First-principles data

orthorhombic SrGa2Se2Te2 (space group #66) by TPSSh → computed widest gap in the density of states around EF 1.733 eV, computed occupied-unoccupied gap 1.733 eV
Ba2VPO7 (space group Cm), neutral Ba interstitial, 33-atom cell by r2SCAN → computed widest gap in the density of states around EF 2.936 eV, computed occupied-unoccupied gap 0.415 eV
spinel CdIn2O4 (space group Fd-3m), neutral Ti interstitial, 28-atom cell by LDA (remark: doubtful: a label or description may not fit the structure that was computed) → computed widest gap in the density of states around EF 0.447 eV
orthorhombic CdHg2Zn3Se6 (space group #25) by HISS → computed widest gap in the density of states around EF 1.495 eV, computed occupied-unoccupied gap 1.495 eV
CaGeO3 perovskite (space group Pnma), Zn substituting for Ca, 25% Zn by HSE06 → computed widest gap in the density of states around EF 3.883 eV, computed occupied-unoccupied gap 3.883 eV
cubic Fr2NaRhF6 (space group #225), Pb_{Na}, substituted fraction x = 1/4 by r2SCAN → computed widest gap in the density of states around EF 1.510 eV, computed occupied-unoccupied gap 0.000 eV
Cd4OF6 (space group P42/nmc) by RS-DDH → computed widest gap in the density of states around EF 5.274 eV, computed occupied-unoccupied gap 5.274 eV
CaH2O2 (space group P-3m1), neutral H vacancy, 70-atom cell by HSE06 (remark: doubtful) → computed widest gap in the density of states around EF 3.134 eV